Computed values

rev-vdW-DF2 predicts that the reaction SiBrI2* → SiI2* + Br* on Si-terminated C49-TiSi2(021) (axes a < c < b) (remark: the surface itself rearranges) has a stretched Br-Si bond length in the TS geometry (bond breaking) of 2.63 Å, a transition-state imaginary-mode wavenumber with immobile slab atoms, sign dropped of 77 1/cm, a net Bader charge of the adsorbate at the transition state of -0.95 e and a ZPE correction to E_a,fwd of -0.03 eV.